Compound  Case  Method  Remark  Barrier to diffuse 10 Å from its lowest-energy site [eV]
a-SiO2 of ordinary density, built by bond switching, containing one interstitial W atom  charge state q = +1, arithmetic mean over cells  r2SCAN+rVV10 on r2SCAN geometries  not checked against measurements; the glass is a bond-switching model; a lower path may be missing; an electronic state is unsure  2.29
iron interstitial in hydrogenated silicon nitride glass (SiN:H), 20 at.% hydrogen  charge state q = 0, arithmetic mean over cells  HSE06 on r2SCAN geometries  not checked against measurements; the glass is a bond-switching model; the glass settles at the lowest site, which raises the barrier; a lower path may be missing; the guest binds to a flaw of the glass in some cells  2.81